Calculated properties

crystal, symmetry, functional, reflectivity (450 nm) [%], reflectivity (550 nm) [%], reflectivity (633 nm) [%], reflectivity (650 nm) [%]
tetragonal Zr3Ru4Zn, "P4/mmm, No. 123", r²SCAN, 51, 50, 52, 53
orthorhombic TiAl, "Pnma, No. 62", r²SCAN, 54, 54, 52, 53
rhombohedral La2SiTe, "R-3m, No. 166", r2SCAN+rVV10, 36, 33, 29, 30
GaAl8, I4/mmm, r²SCAN, 91, 89, 87, 87